First-principles data

LaCu4Ga6 (space group P-6m2), Cd substituting for Ga (12-fold site), 1 in 18
functional: r²SCAN
ΔE_sub: 0.33 eV

In4AlN5 (indium aluminum nitride) (space group I-4m2), O incorporated on the N sublattice (site 3 of 3), 1 in 25
functional: MS1
remark: doubtful: it includes the strain energy of another functional's geometry
ΔE_sub: -2.56 eV

4H-SiC, Na incorporated on the Si sublattice (site 2 of 2), 1 in 16
functional: LDA
remark: doubtful: it includes the strain energy of another functional's geometry
ΔE_sub: 6.73 eV

Hf4N5 (space group I4/m), B substituting for N (4-fold site), 1 in 20
functional: PBEsol
ΔE_sub: 4.41 eV

La2Pd4BiSb3 (lanthanum palladium bismuth antimonide) (space group P-4m2), Au incorporated on the Pd sublattice (site 2 of 3), 1 in 16
functional: PBEsol
ΔE_sub: 0.67 eV

AlNbCN (space group P3m1), B substituting for C, 1 in 9
functional: HSE06
ΔE_sub: 0.56 eV

GaP (space group P42/mnm), Se substituting for P, 1 in 16
functional: r²SCAN
ΔE_sub: 0.74 eV

Li2OsCl6 (lithium osmium chloride) (space group R-3), Ta incorporated on the Os sublattice, 1 in 4
functional: rVV10
ΔE_sub: -4.77 eV

Cs3RbCu2P2 (cesium rubidium copper phosphide) (space group Pm), As incorporated on the P sublattice (10-fold site), 1 in 8
functional: SevenNet-0 (machine-learned potential)
remark: doubtful: it relaxed to a cell whose proportions differ from the given one's by over 8%
ΔE_sub: -0.14 eV

AgSO4 (space group P-1), Br incorporated on the S sublattice, 1 in 6
functional: PET-OMAD-S (machine-learned potential)
ΔE_sub: 7.70 eV

Ir7Rh intermetallic (space group Fm-3m), Au incorporated on the Ir sublattice (next to 10 Ir and 2 Rh), 1 in 28
functional: r2SCAN+SOC
remark: doubtful
ΔE_sub: 0.96 eV

β-TaLi3O4, Co incorporated on the Li sublattice (site 3 of 3), 1 in 12
functional: PBEsol
ΔE_sub: 3.94 eV

Tl2MgSiSe4 (space group I-42m), As incorporated on the Se sublattice, 1 in 16
functional: PBEsol
ΔE_sub: 1.87 eV

Ga2Te5 (gallium telluride) (space group I4/m), Al incorporated on the Ga sublattice, 1 in 16
functional: r2SCAN+rVV10
ΔE_sub: -0.34 eV

Si5C7 (space group Pmm2), Bi substituting for Si (site 4 of 5), 1 in 20
functional: r2SCAN+SOC
remark: doubtful: it includes the strain energy of another functional's geometry
ΔE_sub: 7.36 eV

MgHgSe2 (magnesium mercury selenide) (space group I-42d), Ga incorporated on the Mg sublattice, 1 in 10
functional: PBEsol
ΔE_sub: 1.69 eV